a free-standing (100) film of 6 cation layers cut from polar orthorhombic (Pca21) HfO2, polar axis c, with 2 HCl taken up on each face per 25 Å² cell by LDA on r2SCAN+rVV10 geometries (remark: not checked against measurements; the bare film is only metastable) → reaction energy per HCl taken up by the bare film (negative if exothermic) -1.779 eV
ruthenium aluminide (Pm-3m, no. 221), Rh_Ru by RPBE on r2SCAN geometries (remark: not checked against measurements) → solution energy of Rh relative to bulk Rh and bulk Ru -1.00 eV